Calculated properties

According to DFT-PBEsol, calcium at the lanthanum position (Ca_La) (6-fold site) in La3Al2 in P4/mbm, no. 127 (on 1 of 18 sublattice sites) has a substitution energy of 0.24 eV.

At the DFT (LDA) level, Se substituting for N (site 5 of 7) in InGa2Al4N7 in R3m (1 in 21) (remark: doubtful: it includes the strain energy of another functional's geometry) shows a substitution energy of 4.45 eV.

At the MACE-MPA-0 (machine-learned potential) level, Zn substituting for Si in Hf2IrSi2 in C2/m (1 in 12) shows a substitution energy of 1.06 eV.

At the DFT-PBEsol level, cadmium at the silver position (Cd_Ag) (4-fold site) in Sr2Ag3ZnAl4 in C222, no. 21 (on 1 of 9 sublattice sites) shows a substitution energy of 0.13 eV.

According to r2SCAN+SOC, copper at the gold position (Cu_Au) (14-fold site) in Ca3Au4Sn in R-3m, no. 166 (on 1 of 16 sublattice sites) (remark: doubtful: it includes the strain energy of another functional's geometry) has a substitution energy of 1.26 eV.

According to DFT-r2SCAN, antimony at the phosphorus position (Sb_P) in Rb2K2HgP2 in R-3m, no. 166 (on 1 of 8 sublattice sites) has a substitution energy of -0.20 eV.

At the DFT-r2SCAN level, antimony at the tellurium position (Sb_Te) in Y2Se2Te in Immm, no. 71 (on 1 of 7 sublattice sites) shows a substitution energy of 2.00 eV.

At the DFT-r2SCAN level, arsenic at the oxygen position (As_O) (2-fold site) in wolframite-type ZnMoO4 (on 1 of 16 sublattice sites) shows a substitution energy of 5.72 eV.

According to SevenNet-0 (machine-learned potential), bismuth at the tin position (Bi_Sn) in SrMg6Sn2 in P4/mmm, no. 123 (on 1 of 8 sublattice sites) has a substitution energy of -0.07 eV.

At the r2SCAN+D3(BJ) level, silicon at the aluminum position (Si_Al) in CaScAu4Al2 in R-3m, no. 166 (on 1 of 8 sublattice sites) (remark: doubtful) shows a substitution energy of 0.83 eV.

According to r2SCAN+rVV10, aluminum at the germanium position (Al_Ge) (site 7 of 7) in Pt5Ni3Ge7Si in Pm, no. 6 (on 1 of 21 sublattice sites) has a substitution energy of -0.85 eV.

At the DFT-r2SCAN level, chlorine at the tellurium position (Cl_Te) (next to 2 Ba, 1 Ca and 3 Sr) in ordered Ba0.25Sr0.5Ca0.25Te in P2/m, no. 10 (on 1 of 16 sublattice sites) shows a substitution energy of -0.10 eV.

At the DFT-PBEsol level, Ca substituting for Ba (next to 12 Ag and 6 Au) in Ba2Au5Ag5 in Pmmm (1 in 4) shows a substitution energy of -0.02 eV.

According to DFT-r2SCAN, lead at the indium position (Pb_In) in Ti3InN in C2/m, no. 12 (on 1 of 6 sublattice sites) has a substitution energy of 0.36 eV.

According to DFT-HSE06, N substituting for O (site 4 of 4) in SrVSi2O7 in Cmcm (1 in 28) has a substitution energy of 4.22 eV.

At the mBEEF level, Pb substituting for In (next to 4 As) in In3Ga3As5Sb in Pmm2 (1 in 6) (remark: doubtful: it includes the strain energy of another functional's geometry) shows a substitution energy of 1.17 eV.